| Crystal | Space group | System | Method | Remark | Result |
|---|---|---|---|---|---|
| Mn substituting for Al at the Σ3 (112)[1-10] symmetric tilt grain boundary in CsCl-type NiAl | - | 2.49 solute atoms per nm² | PBEsol + Landauer transport | the same calculation in r2SCAN missed its lab check on pure metals' clean boundaries; the functionals differ widely on the added resistance; what a magnetic solute adds depends strongly on the functional; may not be converged | solute-induced increase in specific grain boundary resistance 0.134 fΩ m²; Sharvin-corrected specific resistance 0.414 fΩ m²; mean electron reflection probability 30.3 %; Landauer G/A 0.7320 ×10¹⁵ S/m² |
| cyclo[CCCH(O)CHCHCH](ads) → CHCHCHCCCHO(ads) on Ir(211) | - | - | RPBE//rev-vdW-DF2 | not checked against measurements | reaction energy for separately adsorbed reactants and products -0.67 eV |
| RhZn | Pm-3m | r2SCAN structure | PBEsol | - | average Fermi velocity 7.43 ×10⁵ m/s |
| gas-phase reaction Al(CH3)2Cl → Al(CH3)2 + Cl | - | - | ωB97M(2)//PBE0-D3(BJ) | not checked against measurements | ΔrH(298 K) 514.0 kJ/mol |
| α-cristobalite SiO2(101) with 4.9 single silanols per nm² | - | ordered monolayer of the silanetriol C8H20O3Si (O-H* + R-Si(OH)3 → O-Si(OH)2R* + H2O, R = octyl) | BEEF-vdW on rev-vdW-DF2 geometries | not checked against measurements; the silanes aren't cross-linked; a small difference, which magnifies errors | reaction energy per additional molecule as coverage goes from 2.45 to 4.90 nm⁻² (negative if favourable) -0.9 eV |
| InGaZnO4 in a low-density amorphous state at 5.53 g/cm³ | - | Zn atom (bonded to 4 O; 3.12 Å from the defect) at an O vacancy (charge 0; the missing O was bonded to 2 In and 2 Zn; nearest metals In at 1.6 Å, In at 1.9 Å, Zn at 2.4 Å, Zn at 3.1 Å and Ga at 3.6 Å) | LAK on r²SCAN geometries | such values missed their lab check; a learned potential made the glass; the sign means little, as η is near 1 | ⁶⁷Zn NQCC (C_Q) -25.7 MHz |
| bimolecular gas-phase exchange WOF4 + Zn(C2H5)2 → WO(C2H5)F3 + Zn(C2H5)F | - | - | transition-state theory with Eckart tunneling on ωB97M-V//ωB97X-D3(BJ) (ωB97X-V for some structures) | not checked against measurements | log10 of the ratio of reaction rate to collision rate at 100 °C in the high-pressure limit -8.0; log10 of the ratio of reaction rate to collision rate at 200 °C in the high-pressure limit -7.6; log10 of the ratio of reaction rate to collision rate at 300 °C in the high-pressure limit -7.3; log10 of the ratio of reaction rate to collision rate at 400 °C in the high-pressure limit -7.1 |
| polar orthorhombic (Pca21) HfO2 with Y on 3.12% of the cation sites, Gd on 3.12% of the cation sites and compensating vacancies on 1.56% of the O sites | - | stress-free, one quasi-random Hf30YGdO63 cell, uniform polarization reversal with oxygen crossing the cation planes, through Pbcm | r²SCAN+rVV10 | - | average anion displacement relative to the cations 0.700 angstrom; effective charge of an anion over its travel -2.04 e |